With r2SCAN+rVV10 shifted to the HSE06 gap, we obtain for CsAgTiCl6 (P312, #149) a refractive index at 589 nm (E ⊥ c) of 2.05 and a n (E ∥ c, λ = 589 nm) of 1.84.
With HSE06, we obtain for Ba3Fe2TiO8 (Ama2, #40) a calculated Eg^dir of 3.12 eV.